## trigonal HfSnS2Te2 (P3m1), +1% uniaxial strain along [11-20]
rVV10 results
density of electronic states g(E) within roughly 0.2 eV on either side of the Fermi level: 0.298 states/eV per atom
E_strained − E_unstrained: 0.405 meV per atom
uniaxial normal stress (compression negative): 0.473 GPa

## OsHBr6 (C2/m), at 4 GPa
r²SCAN+D3(BJ) results
average volume per atom: 23 Å^3/atom